DFT results

Compound; Space group; Case; Method; Remark; Result
the gas-phase ligand exchange Si(OCH3)4 + Al(CH3)3 → Si(CH3)(OCH3)3 + Al(CH3O)(CH3)2; -; -; ωB97M-V//ωB97X-D3(BJ); not checked against measurements; "H(products) − H(reactants) at 298 K -29.2 kJ mol⁻¹; ΔrG(100 °C, 1 bar) -36.9 kJ mol⁻¹; ΔrG(200 °C, 1 bar) -39.4 kJ mol⁻¹; ΔrG(300 °C, 1 bar) -42.1 kJ mol⁻¹; ΔrG(400 °C, 1 bar) -44.8 kJ mol⁻¹"
titanium aluminide; P4/mmm, #123; hydrogen trapped by the titanium vacancy; DFT-r2SCAN; "not checked against measurements; run without spin, though r2SCAN would give the crystal moments"; "log10 of the vacancy-to-host-atom ratio at which half of the hydrogen is trapped at 100 °C -4.0; log10 of the vacancy-to-host-atom ratio at which half of the hydrogen is trapped at 400 °C -2.6; log10 of the vacancy-to-host-atom ratio at which half of the hydrogen is trapped at 800 °C -2.0"
aluminum nitride; -; Er_{Al} center, defect conc. 1E20/cm³, charge 0; PBEsol (partly with r²SCAN force constants) + T-matrix and Boltzmann transport; the same calculation in r2SCAN missed its lab check; "average phonon-defect scattering rate at 2 THz 18 ns⁻¹; average phonon-defect scattering rate at 3 THz 660 ns⁻¹; average phonon-defect scattering rate at 4 THz 160 ns⁻¹; average phonon-defect scattering rate at 6 THz 77 ns⁻¹; average phonon-defect scattering rate at 8 THz 94 ns⁻¹; average phonon-defect scattering rate at 12 THz 73 ns⁻¹"
gas-phase reaction InCl3(NCMe) → InCl3 + MeCN; -; NCMe: acetonitrile; ωB97M-V//PBE0-D3(BJ); this method missed its lab check; "bond dissociation enthalpy at 298 K 87.7 kJ mol⁻¹; Gibbs energy change on reaction at 298 K and 1 bar 49 kJ mol⁻¹; Gibbs energy change on reaction at 500 K and 1 bar 21 kJ mol⁻¹; Gibbs energy change on reaction at 700 K and 1 bar -8 kJ mol⁻¹"
a-InZnO (In:Zn = 1:2); -; "O atom (bonded to 1 In and 3 Zn; 3.10 Å from the defect) at an O vacancy holding two H (charge 0; as two H on metals; the missing O was bonded to 2 In and 2 Zn; nearest metals Zn at 1.9 Å, In at 2.1 Å, In at 2.2 Å, Zn at 3.0 Å and Zn at 3.3 Å)"; DFT-r2SCAN; "such values missed their lab check; a learned potential made the glass"; "oxygen-17 quadrupolar coupling C_Q 2.10 MHz; electric field gradient asymmetry parameter 0.33"
4H-silicon carbide; P63mc, #186; Rh_{i} center, M_tot = 2 μ_B at q = +1, M_tot = 1 μ_B at q = 0, metastable state at q = 0; DFT-r2SCAN; "the spin is unsure; the carrier changes its orbital on the way; one vibration describes it poorly; such barriers missed their lab check, and real ones can be far lower"; classical hole trapping barrier from configuration-coordinate potential energy curves, defect charge 0 before capture 0.18 eV
V_O–H complex near the a-Al2O3/a-In3GaZn2O8 interface; -; z = 0.4 Å into amorphous Al2O3, with z = 0 at interface 2; DFT-r2SCAN; "one site in one model; one charge is only metastable; the passivant doesn't stay bonded at the defect; a nearby site is lower; a lower state of another sort isn't counted; includes a wider rearrangement of the stack; its depth differs with its charge; the same calculation in HSE06 missed its lab check"; "(+3/+2) charge transition level above the a-In3GaZn2O8 VBM 2.16 eV; (+3/+1) charge transition level above the a-In3GaZn2O8 VBM 1.33 eV"
Σ5 (210)[001] symmetric tilt grain boundary in rock-salt TaC; -; -; DFT-r2SCAN; not checked against measurements; "GBE 1.807 J m-2; area-normalised excess volume 1.01 Å"
amorphous In-Ga-Zn oxide (In:Ga:Zn = 2:1:1); -; "Ga atom (neighbours O at 1.84, 1.85, 1.86, 2.08 and 2.11 Å; nearest metal Zn at 2.87 Å; 2.54 Å from the defect) at interstitial H (charge +1; as a hydroxyl; nearest metals Zn at 2.5 Å, Ga at 2.5 Å, In at 2.6 Å, Ga at 2.7 Å and In at 2.8 Å)"; DFT-r2SCAN; "not checked against measurements; a learned potential made the glass; without the cell's charged background, about 0.2 eV higher per unit of positive charge; with the core hole its sign may differ"; "initial-state Ga 1s core-level shift (CLS) from the mean Ga binding energy in the defect-free film 0.18 eV; ΔEB(Ga 1s, initial state) with respect to the same site in the defect-free cell 0.34 eV"
cubic boron arsenide; F-43m, #216; Cr_{B} center; DD-RSH-CAM; this method missed its lab check; "upper limit of the stable charge-state range 1 e; lowest thermodynamically stable charge state -1 e"
gas-phase ion-pair formation e⁻ + HfCp(NMe2) → HfCp⁺ + NMe2⁻ + e⁻; -; -; ωB97M-V//ωB97X-D3(BJ); "not checked against measurements; spin-contaminated; a ground state's spin is unsure"; thermodynamic energy threshold E_thr at 0 K 9.36 eV
solution reaction H2O2 + Ti(OH)2(OOH)(NHTi(OH)3) → Ti(OH)2(OOH)2 + Ti(OH)3(NH2) (solvent: water); -; undissociated solutes at 1 mol L⁻¹ in pure water, no explicit solvent molecules; ωB97M-V/SMD//B3LYP-D4; checked against only a few measurements; "Gibbs free energy of reaction at 25 °C -57.4 kJ mol⁻¹; electronic reaction energy -58.7 kJ mol⁻¹"
hydrogenated amorphous silicon carbide (SiC:H) with 42% H (modelled as Si40C44H60); -; reaction Si-C + H2 → Si-H + H-C of one molecule with one Si-C bond, at one 1.88 Å bond picked as typical, with the attacked Si bonded to 4 C, and the leaving C to 2 H and 2 Si at angles of 107°, 108° and 111° to the bond; PBE0-D3(BJ) on r²SCAN+rVV10 geometries; the glass is a bond-switching model; "calculated electronic gap of the cell at k = 0 before the gas molecule enters 4.32 eV; calculated band gap Eg of the simulation cell (Γ point, pre-reactive complex) 4.32 eV; calculated electronic gap of the cell at k = 0 in the transition state (TS) 4.31 eV; calculated HOMO–LUMO gap of the product cell at Γ 4.36 eV"
gas-phase reaction CH3CH(CH3)OH → CH3CHCH2 + H2O; -; -; PBE0-D3(BJ); not checked against measurements; "298 K enthalpy of reaction 64.9 kJ mol⁻¹; reaction entropy at 298 K and 1 bar 149 J/(mol K)"
(001)-oriented freestanding β-Ga2O3 (C2/m) film 6 cation layers thick; -; indices referred to a 12.2 × 3.0 × 5.8 Å cell, in-plane lattice parameters optimized, as-cut areas used, clean surfaces; PBEsol on r²SCAN+rVV10 geometries; not checked against measurements; "surface energy γ (mean of both faces) 1.41 J m-2; energy relative to the bulk β (C2/m) phase 272.6 meV per cation; unsigned vacuum potential jump ΔV_vac between opposite faces 0.00 eV"
Te-alloyed anatase TiO2 with 1 Te on the Ti sublattice per 16 formula units; -; stress-free, space group C2, the ideal anatase cell's axes a ≤ b, single domain at 0 K and fixed strain; r²SCAN+rVV10 with PBEsol's Born charges and ε∞; "this method missed its lab check; functionals give different space groups; the gap is narrow, which makes responses unsure"; "b-axis large-signal dielectric constant κ for a ±1 MV/cm field swing 76.7; field-induced polarization at 1 MV/cm along the b axis, for the stiffer field polarity 6.68 μC/cm²; dielectric energy density at 1 MV/cm applied in the less easily polarised sense of the b axis 3.31 J/cm³; P(1 MV/cm) − P(0) along the softer sense of b 6.73 μC/cm²; energy-storage density W at E = 1 MV/cm (E ∥ b, softer polarity) 3.37 J/cm³"
cyclo[CCH2CH2CHCHCHCH2CH]* → cyclo[CCCH2CH2CHCHCHCH2]* + H* on Rh(211); -; -; r²SCAN+rVV10//rev-vdW-DF2; "not checked against measurements; the slab's lower magnetic state isn't used"; reaction energy for separately adsorbed reactants and products -0.76 eV
bare Cu(111); -; Cl atom (bonded to 3 Cu of the surface) of reacted SiHCl3 (split into Cl2HSi (on Cu) and Cl (on Cu)), coverage 1.14 per nm²; RPBE ΔSCF on r²SCAN+rVV10 geometries; "its lab check passed, but had no case like this; other products may be lower"; Fermi-referenced Cl 2p3/2 XPS binding energy calibrated to a single measured peak 198.29 eV
amorphous Si3N4 with 4.3 NH2 and 4.3 NH per nm²; -; "reaction [C5H7O2]* + RuO4 → [C5H7O2]O2RuO2* at a full inhibitor layer of acetylacetone (enol) (bound by Hacac + NH2* → C5H7O2* + NH3; 3.4 per nm²), less one molecule per cell,, 1.16 nm² cell, gas at 10 Pa"; transition-state theory on optB88-vdW//r²SCAN+rVV10; "not checked against measurements; an unconfirmed saddle; its edge-sharing tetrahedra may be unusually reactive; one patch of a glass that a learned potential made; the product can fall back, so it assumes a further step that takes 1 s; the slab has a lower form; with estimated vibrations"; "common logarithm of the net per-site reaction rate in s⁻¹ at 150 °C, competition from other reactions ignored 3.7; common logarithm of the net per-site reaction rate in s⁻¹ at 250 °C, competition from other reactions ignored 1.9; common logarithm of the net per-site reaction rate in s⁻¹ at 350 °C, competition from other reactions ignored -0.5"
reaction Co(tmeda)* → Co(CH3N(CH3)CH2CHN(CH3)CH3)* + H* on Al/Co-terminated CoAl(110); -; tmeda: tetramethylethylenediamine; RPBE//rev-vdW-DF2; "may include the slab's own magnetism; the barrier may be too low, as DFT didn't follow the whole path"; energy barrier for the surface reaction from the adsorbed initial state 1.29 eV
Ge(100)-(2×1), with one OH and one H on each dimer, and every OH on the same side of the row; -; "Cl atom (no bond to the surface; accepting 2 H bonds from O) of reacted SiMe3Cl (split into C3H9Si (on O) and Cl (with no bond to the surface)), coverage 0.78 per nm²"; r²SCAN ΔSCF on r²SCAN+rVV10 geometries; "its lab check passed, but had no case like this; other products may be lower"; Cl 2p3/2 core-level binding energy (CLBE, from the surface's pre-adsorption vacuum level, aligned to one measured peak) 202.29 eV
a-InGaO (In:Ga = 1:5); -; "H atom (neighbours Ga at 1.72 Å (which has 4 O), Ga at 1.87 Å (4 O); nearest O at 2.62 and 2.62 Å) at an O vacancy holding one H (charge +1; as H on metal; the missing O was bonded to 3 Ga; nearest metals Ga at 1.9 Å, Ga at 2.1 Å, Ga at 2.3 Å, In at 3.0 Å and Ga at 3.4 Å)"; DFT-r2SCAN; "such values missed their lab check, which had only other elements; a learned potential made the glass"; "²H quadrupole coupling constant C_Q 0.061 MHz; electric field gradient asymmetry parameter 0.19"
the reaction BHCl2* → BHCl* + Cl* on Mo(321); -; -; harmonic transition-state theory on r²SCAN+rVV10//rev-vdW-DF2; the same calculation in rev-vdW-DF2 missed its lab check on barriers; "log₁₀ of the forward rate constant kf (s⁻¹) at 200 °C 12.2; log₁₀ of the forward rate constant kf (s⁻¹) at 300 °C 12.4; log₁₀ of the forward rate constant kf (s⁻¹) at 400 °C 12.4; log10 of the site-normalized backward rate constant in s⁻¹ at unit coverages, 300 °C -1.1; base-10 logarithm of the reactive sticking coefficient at 300 °C 0.0"
m-hafnium oxide; -; Pd_{i} center, lowest-energy structure on the migration pathway; DFT-HSE06; not checked against measurements; "relaxation volume for q = +2, EF at the VBM 10.7 Å3; defect relaxation volume in charge state +2 at EF = E_CBM 10.8 Å3"